Simulation summary

| formula | space group | case | method | remark | magnetization M [μ_B/atom] |
|---|---|---|---|---|---|
| VCr3O4Br4 | - | freestanding sheet | DFT (PBE) | doubtful | 0.92 |
| monoclinic CdMnCl4 | P2/m | freestanding sheet, layer count 1 | PBE+U | - | 0.83 |
| orthorhombic Ni3Fe(100) | Pmmn | film 8.0 angstroms in thickness | PW91 | - | 1.17 |
| hexagonal FeBC | P63mc | - | DFT (PBEsol) | - | 0.86 |
| MnSb4 | - | (110)-oriented slab, around 8 Å in thickness | DFT (PBE) | - | 0.68 |
| B20 manganese monosilicide(001) | P213 | film 4.5 angstroms in thickness | WC | - | 1.09 |
| L12 Ni3Mn(111) | - | film 8.1 angstroms in thickness | PW91 | - | 1.34 |
| rhombohedral CoPd(11-20) | R-3m | film 5.4 angstroms in thickness | DFT (PBE) | - | 1.13 |